Calculated properties

## HgTa₃Ti₂F₂ (#12)
r2SCAN+rVV10 results
E_f: -1.17 eV atom⁻¹

## antiperovskite AlLu₃C
r2SCAN results
magnetization M: 0.00 μB/atom

## CsCuVF6 (C2/c)
r2SCAN+U results
maximum atomic magnetic moment μ_max: 1.48 μB
μ_0M_s: 0.00 T

## SrNaAs (#189)
PBE results
density: 3.73 g cm⁻³
energy above the convex hull of competing phases: -71 meV/atom
cohesive energy per atom: 2.77 eV atom⁻¹

## Sr₂BaCl₆ (#71)
r2SCAN results
electronic contribution to the dielectric constant from r2SCAN: 2.80

## MgCdSe₂O₆ (#14)
HSE06 results
computed band-gap energy: 5.22 eV

## AgCs₆SbTe (#44)
r2SCAN+rVV10 results
V/N: 58.3 Å3/atom

## PdRbCs₆Te₂ (#1)
PBE results
density: 3.37 g cm⁻³
cohesive energy per atom: 1.94 eV atom⁻¹

## V₂LiO₄ (#227)
r2SCAN+rVV10 results
magnetization M: 0.43 μB/atom

## MnNaBr₃ (#161)
r2SCAN+U+rVV10 results
computed direct band gap: 4.22 eV

## C₅H₉N₃S₂ (#1)
r2SCAN+D4 results
magnetization M: 0.00 μB/atom

## Ta₂CN₂ (#164), compare: mixture
RPBE results
RPBE equilibrium volume: 15.69 Å3/atom
formation energy computed using the RPBE functional: -0.535 eV atom⁻¹

## HgCdSe2 (I-42d)
r2SCAN+rVV10 results
computed direct band gap: 0.16 eV

## CdRb₆O₄ (#186)
r2SCAN results
magnetization M: 0.00 μB/atom

## PtNi₃Mn₄ (#139)
r2SCAN results
density: 9.67 g cm⁻³
energy above the convex hull of competing phases: 24 meV/atom
cohesive energy per atom: 4.45 eV atom⁻¹
N(EF): 0.10 per eV per atom

## BaMgS2 (R-3m)
r2SCAN+rVV10 results
computed band-gap energy: 2.30 eV